Calculated properties

Crystal & Symmetry & Functional & B0 [GPa] \\
\hline
monoclinic ordered Ta0.5Nb0.5P & Cm & GGA-PBEsol & 211 \\
monoclinic Ga6P3Sb2As & Pm & MACE-MPA-0 (machine-learned potential) & 62 \\